Crystal	Space group	System	Theory	Remark	Result
AlN	-	C dopant on an Al site, spin magnetic moments of 1 and 0 μB in charge states 0 and -1, respectively	DD-r2SCAN	such values missed their lab check	emission bandwidth at 0 K for hole capture by a center of charge -1 0.86 eV
4H-SiC	P63mc	Mg on Si's site next to Mg on Si's site, on the hexagonal site of Si and the quasi-cubic site of Si, net spin 3 μB at charge -1 and 2 μB at charge -2, in a metastable form at charge -2	HISS	the spin is unsure; the pair isn't bound at some charges; such values missed their lab check	PL FWHM (0 K, electron capture, initial charge -1) 0.48 eV; emission bandwidth at 0 K for hole capture by a center of charge -2 0.42 eV
β-Si$_3$N$_4$	-	complex of a H interstitial defect and Si on the N site, 3-fold Si-coordinated N site, mean distance 1.74 Å, total magnetic moment 1 μB for q = -1 and 0 μB for q = -2, metastable configuration for q = -2	HISS	one charge is never the lowest (negative U); the pair isn't bound at some charges; such values missed their lab check	emission bandwidth at 0 K for hole capture by a center of charge -2 0.56 eV
Si	-	complex of a Zn substitutional and a Zn substitutional, spin magnetic moments of 2 and 1 μB in charge states 0 and -1, respectively	r2SCAN	the spin is unsure; a lower electronic state was found; such values missed their lab check	PL FWHM (0 K, electron capture, initial charge 0) 0.06 eV; emission bandwidth at 0 K for hole capture by a center of charge -1 0.06 eV
monoclinic HfO2	P21/c	Sn on Hf's site next to Ta on Hf's site, net spin 1 μB at charge 0 and 0 μB at charge -1	r2SCAN	one charge is never the lowest (negative U); the host also self-traps holes; such values missed their lab check	emission bandwidth at 0 K for hole capture by a center of charge -1 0.55 eV
β-Ga$_2$O$_3$	C2/m, no. 12	Au dopant on a Ga site, 6-coordinate Ga site, mean Ga–O bond length 2.00 Å, spin-only moments 0 μB (charge +2) and 1 μB (charge +1)	HISS	such values missed their lab check	PL FWHM (0 K, electron capture, initial charge +2) 0.58 eV
α-Al2O3	R-3c	Cu on Al's site, net spin 1 μB at charge +1 and 2 μB at charge 0	HISS	such values missed their lab check	PL FWHM (0 K, electron capture, initial charge +1) 0.72 eV
diamond (C)	-	Mg-vacancy complex, spin magnetic moments of 1 and 0 μB in charge states +1 and 0, respectively	DD-r2SCAN	the spin is unsure; may be a broken-symmetry spin state; such values missed their lab check	PL FWHM (0 K, electron capture, initial charge +1) 0.26 eV; emission bandwidth at 0 K for hole capture by a center of charge 0 0.25 eV